DFT results

rev-vdW-DF2 run on TiI4(ads) on TiSi2(111) (C54 phase, Si-terminated, precovered with CH3 at 8.8 × 10¹⁴ cm⁻²), A = 1.36 nm² (remark: the surface itself rearranges; may include a further rebuilding of the surface) finished: maximum Ti-I bond length within the adsorbate = 2.59 Å